DFT results

Calculations on VAs2 [C2/m] with r²SCAN yield a C11 of 311 GPa, a C12 of 63.1 GPa, a C13 of 48.2 GPa, a C22 of 223 GPa, a C23 of 77.1 GPa and a C33 of 260 GPa.
Calculations on Hf1 Sn1 Ti2 [Cmcm] with r²SCAN yield a mean net atomic charge of Hf from Bader analysis of 1.21 e, a mean net atomic charge of Ti from Bader analysis of 0.43 e and a mean net atomic charge of Sn from Bader analysis of -1.93 e.
With r2SCAN+rVV10, we obtain for Br6 K1 Tl3 [P21/c] a normalized first moment of the occupied Br 4p projected density of states about the VBM of -1.43 eV.
Calculations on As1 La6 Pt2 Se3 [C2/m] with r2SCAN+rVV10 yield a real part ε_1 of the complex permittivity for 633 nm light of 4.1 and an ε_2 at 633 nm of 3.3.
Calculations on Sc6P2O [P21/c] with r²SCAN yield a PDOS(E_F) of scandium 3d orbitals per eV per atom of Sc of 1.03, a PDOS(E_F) of phosphorus 3p orbitals per eV per atom of P of 0.070 and a PDOS(E_F) of oxygen 2p orbitals per eV per atom of O of 0.049.
Calculations on Al3 Mn1 Sc2 [P63/mmc] with r²SCAN yield a Fermi-level density of states of 0.55 per eV per atom.
Calculations on Al5 Cu5 Sr2 [Amm2] with r²SCAN yield a mean net atomic charge of Sr from Bader analysis of 1.36 e, a mean net atomic charge of Cu from Bader analysis of -1.51 e and a mean net atomic charge of Al from Bader analysis of 0.96 e.
Calculations on As4 La2 Ni3 [P-4m2] with r²SCAN yield a density ρ of 7.45 g/cm3.
With r²SCAN, we obtain for Ca1 Cu1 Ge3 [C2/m] a ρ × λ (worst axis) of 54.8 ×10⁻¹⁶ Ω m².
With r²SCAN, we obtain for Al2 Au7 Cu3 [P-1] a Fermi-level density of states of 0.26 per eV per atom.
Calculations on Zr3Co8Ga [P3m1] with r²SCAN yield an unscreened plasma frequency of 1.29 eV, a r.m.s. Fermi speed of 1.07 ×10⁵ m/s, a bulk resistivity × electron mean free path of 34.4 ×10⁻¹⁶ Ω m², a minimum plasma frequency of 0.75 eV, a maximum plasma frequency of 1.49 eV and a ρλ along the most favorable axis of 26.4 ×10⁻¹⁶ Ω m².
Calculations on In1 Ta1 Ti6 [R-3m] with r²SCAN yield an ε_2^inter(3 eV) of 17 and an ε_2^inter(5 eV) of 8.1.